* Hf2ZrTi2N5 [Imm2], (010) surface, 8.8 Å film: PBEsol surface energy 1.59 J/m²
* trigonal Si₃C [P3m1, #156], (11-20)-oriented surface, film thickness 5.1 Å: CHGNet 0.3.0 (machine-learned potential) surface energy 0.84 J/m²
* rock-salt caesium chloride [Fm-3m, #225], (001)-oriented surface, film thickness 13.8 Å: PBE (remark: doubtful: it includes the strain energy of another functional's geometry) surface energy 0.08 J/m²
* BeCdSn2P4 [I-4], (100) surface, 5.7 Å film: r2SCAN surface energy 0.78 J/m²
* orthorhombic AlGa₂Sb₃ [Imm2, #44], (100)-oriented surface, film thickness 8.7 Å: PET-MAD-S 1.6 (machine-learned potential) surface energy 0.60 J/m²
* monoclinic ordered Ga₀.₈Al₀.₂As [Cm, #8], (010)-oriented surface, film thickness 4.1 Å: MACE-MPA-0 (machine-learned potential) surface energy 0.55 J/m²
* dhcp aluminium [P6₃/mmc, #194], (0001)-oriented surface, film thickness 7.1 Å: PBE surface energy 0.79 J/m² [measured: Al (fcc, Fm-3m): mean surface energy = 1.1 J/m²]
* trigonal MoTiN₂ [P-3m1, #164], (10-10)-oriented surface, film thickness 9.8 Å: r2SCAN+SOC (remark: doubtful: it includes the strain energy of another functional's geometry) surface energy 2.07 J/m²
* GaAl2PAs2 [P3m1], (11-20) surface, 5.9 Å film: LDA (remark: doubtful: it includes the strain energy of another functional's geometry) surface energy 0.97 J/m²
* rhombohedral ordered Cs₀.₅Rb₀.₅I [R-3m, #166], (11-20)-oriented surface, film thickness 13.5 Å: PBE+D4 (remark: doubtful: it includes the strain energy of another functional's geometry) surface energy 0.18 J/m²
* trigonal platinum diantimonide (PtSb₂) [P-3m1, #164], (11-20)-oriented surface, film thickness 5.9 Å: PET-MAD-S 1.6 (machine-learned potential) surface energy 0.92 J/m²
* rhombohedral ordered Hg₀.₄Zn₀.₆S [R3m, #160], (11-20)-oriented surface, film thickness 3.9 Å: PET-OMat-S (machine-learned potential) surface energy 0.17 J/m²